Within RPBE on r2SCAN geometries, Fe on Ta's site in TaSi2 (P6222) is found to have a magnetic moment of Fe of 1.12 μB.

Within r2SCAN, N on Si's site with added H near the interface of SiO2 on Si0.75Ge0.25(001) strained to Si (located in Si0.75Ge0.25, interface 1 at a distance of 2.4 Å) (remark: one site in one model; includes a wider rearrangement of the stack; not checked against measurements) is found to have a binding energy (positive if bound) relative to interstitial H 8.3 Å into the Si0.75Ge0.25 (Fermi level at the VBM of Si0.75Ge0.25) of 1.53 eV, a binding energy (positive if bound) relative to interstitial H 8.3 Å into the Si0.75Ge0.25 (Fermi level at mid-gap of Si0.75Ge0.25) of 1.74 eV and a binding energy (positive if bound) relative to interstitial H 8.3 Å into the Si0.75Ge0.25 (Fermi level at the CBM of Si0.75Ge0.25) of 1.35 eV.

Within r2SCAN, Sn on Hf's site next to interstitial N in monoclinic HfO2 (P21/c) (in its lowest form at each charge) (remark: not checked against measurements) is found to have a lowest principal value of the elastic dipole (positive if it expands the crystal) (charge -1, Fermi level at the valence band top) of 0.7 eV, a middle principal value of the elastic dipole (positive if it expands the crystal) (charge -1, Fermi level at the valence band top) of 7.8 eV and a highest principal value of the elastic dipole (positive if it expands the crystal) (charge -1, Fermi level at the valence band top) of 11.2 eV.

Within HISS, interstitially incorporated H close to where an amorphous Al2O3 film meets a single layer of MoS2 (0.3 Å into the monolayer MoS2 from interface 2, bonded to 1 O at charge +1, bonded to 1 S at charge -1, Fermi level at the VBM of monolayer MoS2, against H2 molecules) (remark: one site in one model; not checked against measurements) is found to have a formation energy (charge 0) of 1.27 eV and a formation energy (charge -1) of 3.28 eV.

Be diffusion by exchange with a vacancy in NiSi2 (Fm-3m) (substituting for Si, as a complex with a vacant Si site) was studied in PBEsol on r2SCAN geometries (remark: not checked against measurements), where its solute-vacancy binding energy (positive if they attract) equals -0.15 eV.

Within r2SCAN, a defect pair of a missing Te atom and a N-for-Te substitution in ZnTe (energetically preferred configuration in each charge state) (remark: not checked against measurements) is found to have a relaxation volume (charge +1, Fermi level at the valence band top) of -22.3 Å³, a relaxation volume (charge +1, Fermi level at the conduction band bottom) of -6.1 Å³, a slope of the formation energy with tensile biaxial strain in the (001) plane (charge +1, Fermi level at the valence band top, minimum over orientations) of 28 meV/%, a slope of the formation energy with tensile biaxial strain in the (001) plane (charge +1, Fermi level at the valence band top, maximum over orientations) of 81 meV/%, a slope of the formation energy with tensile strain under uniaxial stress along [110] (charge +1, Fermi level at the valence band top, minimum over orientations) of -7 meV/% and a slope of the formation energy with tensile strain under uniaxial stress along [110] (charge +1, Fermi level at the valence band top, maximum over orientations) of 44 meV/%.

Within r2SCAN, a Zn atom (bonded to 4 O; 3.68 Å from the defect) at an O vacancy holding one H (charge -1; as H on metal; the missing O was bonded to 1 In, 1 Ga and 1 Zn; nearest metals Ga at 1.8 Å, Zn at 2.5 Å, In at 2.6 Å, Zn at 3.0 Å and In at 3.5 Å) in amorphous In-Ga-Zn-O (In:Ga:Zn = 4:2:3) (remark: not checked against measurements; a learned potential made the glass; it may ionize in a larger cell; metals trap two of the electrons, and in HSE06 such forms are almost never as stable as charge +1; without the cell's charged background, about 0.2 eV higher per unit of positive charge; with the core hole its sign may differ) is found to have an initial-state Zn 1s binding-energy shift (relative to its element's mean in the defect-free film) of -0.33 eV and an initial-state Zn 1s binding-energy shift (relative to the same atom without the defect) of -0.05 eV.

Within r2SCAN, a defect pair of a native O interstitial and a La-for-Al substitution in sapphire (Al2O3) (energetically preferred configuration in each charge state) (remark: not checked against measurements) is found to have a lowest principal value of the elastic dipole (positive if it expands the crystal) (charge 0) of 28.5 eV, a middle principal value of the elastic dipole (positive if it expands the crystal) (charge 0) of 46.1 eV and a highest principal value of the elastic dipole (positive if it expands the crystal) (charge 0) of 56.0 eV.